DFT results

a learned potential run on Sn4O7F (Imm2), pair: F O finished: cost of the cheapest exchange of two atoms by a learned potential, in cells that it relaxed and DFT didn't = -0.85 eV, height of the lowest other order in the smallest cells, or in any if it lies clearly below the crystal, by a learned potential, in cells that it relaxed and DFT didn't = -23 meV per atom
a learned potential run on Mg₃Rh₄Al (Im3̄m), pair: Al Mg finished: cost of the cheapest exchange of two atoms by a learned potential, in cells that it relaxed and DFT didn't = -0.12 eV, height of the lowest other order in the smallest cells, or in any if it lies clearly below the crystal, by a learned potential, in cells that it relaxed and DFT didn't = -8 meV per atom